First-principles data

At the B2GP-PLYP-D3(BJ)//ωB97X-D3(BJ) level, gaseous CH2FCHF (name: 1,2-difluoroethyl radical) shows an adiabatic IE of 8.51 eV.

According to ωB97M-V//ωB97X-D3(BJ), gaseous CH3CHNH2 (remark: not checked against measurements) has an adiabatic IE of 5.63 eV.